## AlNi3 [Pm-3m, no. 221], oxygen atoms inserted at random interstitial positions, c = 12.0/100 per lattice site, FM starting guess
r2SCAN on PBEsol geometries results
remark: any ferromagnetism of this host is weak, and may not be real; this functional tends to overestimate metals' moments
mean absolute local magnetic moment: 0.25 Bohr magnetons
max. abs. site magnetic moment: 0.92 Bohr magnetons

## AlCo [Pm-3m, no. 221], carbon atoms inserted at random interstitial positions, c = 6.1/100 per lattice site, FM starting guess
r2SCAN on PBEsol geometries results
remark: not fully relaxed; this functional tends to overestimate metals' moments
mean absolute local magnetic moment: 0.26 Bohr magnetons
max. abs. site magnetic moment: 1.08 Bohr magnetons

## Ru [P6_3/mmc, no. 194], random substitution of ruthenium by cobalt, c = 3.1/100 per lattice site, FM starting guess
r2SCAN on PBEsol geometries results
remark: this functional tends to overestimate metals' moments
mean absolute local magnetic moment: 0.06 Bohr magnetons
max. abs. site magnetic moment: 1.59 Bohr magnetons

## AlRu [Pm-3m, no. 221], random substitution of aluminum by ruthenium, defect site fraction 11.8/100 overall, 24% on Al sites, spin-polarized with FM initial guess
PBEsol results
remark: some moments ended antiparallel, which may not be the lowest order
mean absolute local magnetic moment: 0.07 Bohr magnetons
max. abs. site magnetic moment: 1.33 Bohr magnetons